Simulation summary

According to ωB97X-D3(BJ), the product complex of the gas-phase ligand exchange Ti(N(CH3)2)2Cl2 + SiH2Cl2 → Ti(N(CH3)2)Cl3 + SiH2ClN(CH3)2 (singlet) has a Ti–N distance (bond broken in the reaction) of 2.45 Å, a Ti–N Mayer BO (bond cleaved in the reaction) of 0.27, a Si–Cl distance (bond broken in the reaction) of 3.65 Å, a Si–Cl Mayer BO (bond cleaved in the reaction) of 0.00, a Ti–Cl distance (bond formed in the reaction) of 2.23 Å and a Mayer bond index of the Ti-Cl bond that the reaction creates of 1.04.